Calculated properties

We ran GGA-PBEsol on a neutral boron vacancy (Vac_B) (site 2 of 2) in VCrB2 (space group Amm2) (28-atom supercell, referenced to the pure elements) and found that its formation energy is 2.21 eV.

We ran HSE on arsenic substituting for tin (As_Sn) (site 6 of 7) in Sn7Ge2Si5 (space group Imm2) (1-in-14 replacement) (remark: doubtful: it includes the strain energy of another functional's geometry) and found that its substitution energy is 0.30 eV.

We ran HSE12s on W2NiB2 (010) (space group Immm) (4.5 Å thick film) (remark: doubtful: it includes the strain energy of another functional's geometry) and found that its surface energy is 3.32 J/m².

When germanium substituting for antimony (Ge_Sb) in ScPd6Sb (space group P4/mmm) (1-in-4 replacement) is calculated with r²SCAN, the substitution energy is 0.25 eV.

When iron substituting for vanadium (Fe_V) in ZrTi3V2C6 (space group C2/m) (1-in-6 replacement) is calculated with GGA-PBEsol, the density of states within about 0.4 eV of the Fermi level is 0.356 states/eV per atom, the spin polarisation near the Fermi level is -7.46 % and the largest spin moment on one atom is 0.553 μB.

When Tl3AsSe3 (11-20) (space group R3m) (4.9 Å thick film) is calculated with r²SCAN, the surface energy is 0.23 J/m².

We ran SevenNet-0 (machine-learned potential) on MoNi2Cu (space group P4/mmm) (remark: doubtful: it relaxed to a cell whose proportions differ from the given one's by over 8%; without LO-TO splitting) and found that its highest zone-center phonon is 308 cm⁻¹.

When the (10-10) surface of Ti3TaSn2 (space group P-3m1) (8.1 Å film) is calculated with vdW-DF-C09, the work function is 4.00 eV.

When TiVCoAl (110) (space group F-43m) (10.5 Å thick film) is calculated with GGA-PBEsol, the surface energy is 2.38 J/m².

We ran HSE on a neutral gallium-on-aluminum antisite defect (Ga_Al) in Ga3AlAs2Sb2 (space group C2) (supercell size: 32 atoms) and found that its theoretical widest gap near the Fermi level is 1.213 eV and its theoretical gap between filled and empty levels is 1.213 eV.

We ran GGA-PBEsol on Ba2Mn3As2O2 (100) (space group I4/mmm) (3.9 Å thick film) (remark: not the ground state) and found that its theoretical band gap is 0.00 eV.

We ran HSE on MnFeAl2 (space group I-4m2) (remark: doubtful: it includes the strain energy of another functional's geometry) and found that its formation energy is -0.09 eV per atom.

We ran HSEsol on CuZnP2O7 (space group C2) (remark: doubtful) and found that its theoretical widest gap near the Fermi level is 3.373 eV.

When Mn4Co4Si3Ge (space group Pm) is calculated with r²SCAN, the formation energy is -0.43 eV per atom.

We ran SevenNet-l3i5 (machine-learned potential) on Ba2Au2Sn (100) (space group Immm) (9.5 Å thick film) and found that its surface energy is 0.36 J/m².

When RbZnP (11-20) (space group P63/mmc) (6.1 Å thick film) is calculated with optPBE-vdW, the electron affinity is 2.87 eV.

When CsLiTeCl6 (11-20) (space group P312) (6.6 Å thick film) is calculated with HSE, the theoretical band gap is 2.69 eV.

We ran GGA-PBEsol on TaRuCoGa (space group F-43m) and found that its lattice constant a is 6.025 Å, its density is 12.47 g/cm³, its mean distance to the nearest neighbour is 2.609 Å and its shortest distance between two atoms is 2.609 Å.

We ran AM05 on nitrogen substituting for oxygen (N_O) in SrIn2O4 (space group Fd-3m) (1-in-16 replacement) and found that its theoretical gap between filled and empty levels is 0.283 eV.

When In substituting for Hg (site 1 of 2) in CuHg2GaS4 (space group I-4) (1 in 8) is calculated with HSE, the theoretical widest gap near the Fermi level is 0.903 eV and the theoretical gap between filled and empty levels is 0.000 eV.

We ran r2SCAN+rVV10 on cobalt substituting for nickel (Co_Ni) in MoPtNi4 (space group F-43m) (1-in-16 replacement) and found that its substitution energy is 0.34 eV.

When Ni5In (space group Cmmm) is calculated with DFT-LDA, the magnetic moment is 0.11 μB per atom.

We ran r2SCAN+D3(BJ) on Zr substituting for Hf (12-fold site) in Hf6GeAs2 (space group P31m) (1 in 18) and found that its substitution energy is -0.10 eV.

We ran r²SCAN on a neutral P-on-Bi antisite in Sc2PBi (space group R3m) (28-atom cell, from the pure elements) and found that its formation energy is -0.58 eV.